{"formula": "low-density amorphous InGaZnO₄ (4.75 g/cm³)", "case": "In atom (bonded to 5 O and 1 H; to 5 O without the defect; 2.25 Å from the defect) at an O vacancy holding one H (charge +1; as H on metal; the missing O was bonded to 2 Ga and 1 Zn; nearest metals Zn at 2.0 Å, Ga at 2.5 Å, Ga at 3.3 Å, In at 3.6 Å and In at 3.7 Å)", "xc": "r2SCAN", "remark": "such values missed their lab check, which had only other elements; a learned potential made the glass; includes a lasting rearrangement of the glass", "¹¹⁵In quadrupole coupling C_Q (eQV_zz/h) [MHz]": 147, "quadrupolar asymmetry": 0.78}